orthorhombic MnFe$_{2}$SiGe in Pmma; PET-OMat-S (machine-learned potential); energy relative to the P2/m order 7.599 meV/atom
tetragonal WMo$_{4}$Al$_{3}$ in I4/mcm; PET-MAD-S 1.6 (machine-learned potential); shear modulus (Hill average) 110.7 GPa; Young's modulus (Hill average) 279.5 GPa; elastic constant C11 377.0 GPa; elastic constant C12 94.83 GPa; elastic constant C13 111.9 GPa; elastic constant C33 371.7 GPa